With ωB97M-V//ωB97X-D3(BJ), we obtain for gaseous VOBr2 (name: dibromooxovanadium) (remark: not checked against measurements; unsure, as CCSD(T) disagrees; the double hybrid and the other functionals disagree) a vertical IP of 10.22 eV.
Calculations on a Zn atom (with a share of the trapped electrons; neighbours O at 1.94, 1.97 and 2.19 Å; nearest metal Ga at 2.37 Å; 2.88 Å from the defect) at interstitial H (charge -1; as a hydroxyl; nearest metals Ga at 2.4 Å, Ga at 2.4 Å, Ga at 2.4 Å, Ga at 2.5 Å and Ga at 2.8 Å) in a-InGaZnO (In:Ga:Zn = 1:4:1) with HSE06 on r²SCAN geometries (remark: such values missed their lab check; a learned potential made the glass; it may ionize in a larger cell; metals trap two of the electrons, and in HSE06 such forms are almost never as stable as charge +1) yield a ⁶⁷Zn NMR quadrupolar coupling parameter C_Q of 21.3 MHz and an EFG tensor asymmetry of 0.56.
With r2SCAN meta-GGA, we obtain for S replacing Si at a (111) twin boundary in NiSi (MnP-type) (2.63 solute atoms per nm²) a nearest-neighbour S–Si spacing (minimum) of 2.18 angstrom, a nearest-neighbour S–Ni spacing (minimum) of 2.22 angstrom, a Bader-analysis charge state of the sulfur solute (negative = electrons gained) of -0.99 e and an extra boundary-normal displacement of the grains compared with the clean boundary (positive = expansion) of 0.00 angstrom.
With r²SCAN molecular dynamics, we obtain for one impact of a neutral 4 eV Xe atom on clean (111)-oriented platinum surface (incident at 45° from the normal, on a line that passes 1.69 Å from Pt at the top and 0.41 Å from Pt at the top, slab at 0 K, depths below the host's highest atom, negative above it) (remark: one trajectory, not a mean) a total kinetic energy of the slab atoms after 143 fs of 0.56 eV, a total kinetic energy of the slab atoms after 179 fs of 0.52 eV, a total kinetic energy of the slab atoms after 245 fs of 0.42 eV, a total kinetic energy of the slab atoms after 305 fs of 0.58 eV, a total kinetic energy of the slab atoms after 365 fs of 0.59 eV and a total kinetic energy of the slab atoms after 425 fs of 0.50 eV.
With ωB97X-D3(BJ), we obtain for gaseous SiHMe(OEt)2 (name: diethoxy(methyl)silane (DEMS)) a zero-point vibrational energy of 5.156 eV.
With r2SCAN meta-GGA, we obtain for YReB4 (space group Pbam) (r2SCAN structure, axes c < a < b) a v_F (Fermi-surface average) of 3.38 ×10⁵ m/s.
Calculations on a vacant Si site adjacent to an O-on-N antisite (Va(Si)–O(N)) in Si2N2O (disilicon dinitride oxide) (space group Cmc2_1, #36) (charge -2, spin 1/2, about C1 symmetry, nucleus: Si with 3 N at 1.64 to 1.77 Å and 1 O at 1.65 Å, 3.08 Å from the atom with the most spin) with PBEsol on HSE06 geometries yield an atomic spin population (Voronoi partitioning) of 0.002 electrons.
Calculations on cubic zinc-blende GaN with 4.17% of the cations substituted by Mg and 4.17% by Hf (stress-free, one quasi-random Ga44Mg2Hf2N48 cell) with r²SCAN+rVV10 (remark: not checked against measurements) yield an energy relative to the wurtzite phase of 27.9 meV per formula unit.
With optB88-vdW//r²SCAN+rVV10, we obtain for the reaction O-H* + Hf(NMe2)4 → O-Hf(NMe2)3* + HNMe2 (Hf(NMe2)4 = tetrakis(dimethylamido)hafnium) at a full inhibitor layer of butyltrihydroxysilane (bound by Si(nBu)(OH)3 + H* → SiC4H11O2* + H2O; 2.8 per nm²), less one molecule per cell, on a-SiO2 with a surface OH coverage of 4.1 per nm² (1.45 nm² cell) (remark: not checked against measurements; one patch of a glass that a learned potential made; the slab has a lower form) a reaction energy to the adsorbed products, relative to the separated reactants of -2.86 eV and a ΔE_rxn (separated reactants → separated products) of -2.00 eV.
Calculations on an O atom (bonded to 1 Ga and 3 Zn; 2.56 Å from the defect) at interstitial H (charge -1; as H on metal; nearest metals Zn at 1.7 Å, Zn at 1.9 Å, Zn at 2.3 Å, Zn at 2.8 Å and Zn at 3.0 Å) in amorphous Ga-Zn oxide (Ga:Zn = 1:1) with LAK on r²SCAN geometries (remark: such values missed their lab check; a learned potential made the glass; usually not the lowest form at this charge; includes a lasting rearrangement of the glass) yield a ¹⁷O NMR quadrupolar coupling parameter C_Q of 2.15 MHz.
With HISS, we obtain for interstitial Au (Au(i)) in 4H-silicon carbide (space group P6_3mc, #186) (net spin 0 μB at charge +1 and 1 μB at charge 0, in a metastable form at charge +1) (remark: one charge is never the lowest (negative U); this method missed its lab check) an ε(+1/0) − E_v of 2.32 eV and an E_c − ε(+1/0) of 1.36 eV.
With r²SCAN+rVV10//rev-vdW-DF2, we obtain for the reaction RhCp(CO)2* → Rh(CO)2* + (Cp)* on Rh(111) precovered with 1.3 (Cp) per nm² (1.57 nm² cell) (remark: the same calculation in rev-vdW-DF2 missed its lab check on clean surfaces' barriers; it may split as it lands; DFT didn't follow the whole path; the slab's lower magnetic state isn't used) an activation barrier relative to the adsorbed reactant of 0.52 eV.
With RPBE//rev-vdW-DF2, we obtain for the reaction SiH2Cl2* → SiH2Cl* + Cl* on Si-terminated CoSi2(111) (remark: the reactant is unbound in this method, so this means little) an activation barrier relative to the adsorbed reactant of 1.01 eV.
Calculations on the reaction C2H3O2* + H* → CH4 + CO2* at a full inhibitor layer of acetic acid (bound by AcOH + NH2* → C2H3O2* + NH3; 4.3 per nm²) on a-Si3N4 with 4.3 NH2/nm² and 4.3 NH/nm² (1.16 nm² cell) with ωB97M-V//r²SCAN+rVV10 (remark: r2SCAN+rVV10 missed its lab check on layers' densities and losses; its edge-sharing tetrahedra may be unusually reactive; one patch of a glass that a learned potential made; the slab has a lower form) yield a ΔE‡ of 4.15 eV, a reaction energy ΔE, products in the adsorbed state of 0.36 eV, a reaction energy including product desorption of 0.49 eV and a desorption energy of the gaseous by-product of 0.13 eV.
Calculations on Cr replacing As (Cr(As)) in As2Se3 (arsenic triselenide) (space group C2/m, #12) (on the 4i site with 6 Se neighbours at a mean 2.68 Å) with r²SCAN+rVV10 yield a no. of unpaired e⁻ (charge 0) of 3 and a m_loc(Cr), q = 0, PAW-sphere projection of 2.78 μB.
Calculations on cyclo-C(CHCH3)CHCHCHCH/IrAl(110) (Al/Ir termination) with detailed balance with unit sticking on rev-vdW-DF2 (remark: this method missed its lab check on binding energies) yield a common logarithm of the desorption rate coefficient k_des in s⁻¹ at 200 °C of -6.3, a common logarithm of the desorption rate coefficient k_des in s⁻¹ at 300 °C of -1.9 and a common logarithm of the desorption rate coefficient k_des in s⁻¹ at 400 °C of 1.1.